{"compound": "α-cristobalite SiO2(101) with 4.9 single silanols per nm²", "system": "band of the Hf-Cl stretch of Cl bonded to Hf (the lower in wavenumber of 2 such; one mode per cell) at the reacting site after the step O-HfCl3* + N2H4 → O-HfCl2(NHNH2)* + HCl (earlier: HfCl4 binds at O-H and loses Cl as HCl), 1.6 nm² cell", "method": "r2SCAN+rVV10", "remark": "the product may have lower forms", "mean bond length ⟨r⟩ of the stretching bonds [Å]": 2.415, "bond-projected interatomic force constant in Cartesian coordinates [eV/Å²]": 9.5}